Simulation summary

DD-PBE0 on HSE06 geometries run on GaAs, Pd replacing Ga, charge 0, spin 3/2, about Td symmetry, nucleus: Pd with 4 As at 2.45 to 2.46 Å, part of the defect and with the most spin (remark: transition-metal guests' couplings missed their lab check; the ground state is unsure; the orbital term is left out, and may be large) finished: isotropic ¹⁰⁵Pd hyperfine coupling a = 22.8 MHz, anisotropic hyperfine parameter b for ¹⁰⁵Pd (A∥ = a + 2b) = 0.00 MHz